## hexagonal GaN, complex of substitutional Ca on the Ga site and a F interstitial defect (Ca_Ga–F_i), charge -2, atom: F with 5 Ga at 1.99 to 2.59 Å, 1 Ca at 2.08 Å and 6 N at 2.33 to 2.56 Å, part of the defect
HSE06 ΔSCF on r²SCAN geometries results
remark: such values missed their lab check, which had only other elements
core-level F 1s binding-energy shift (relative to F on N's site at charge +2): -4.29 eV

## bare, unpassivated (001) surface of the monoclinic polymorph of HfO2, F atom (bonded to Si, and to Hf of the surface; F-Si 1.71 Å, F-surface Hf 2.20 Å) of intact adsorbed SiF4, at a coverage of 0.95/nm²
PBEsol ΔSCF on r²SCAN+rVV10 geometries results
remark: not checked against measurements; the surface is metastable, as it has a lower form; at best metastable, as a reacted form is lower; a bond of the surface opens
core-level F 1s binding-energy shift (relative to F bonded to Si in gaseous SiF4): -1.51 eV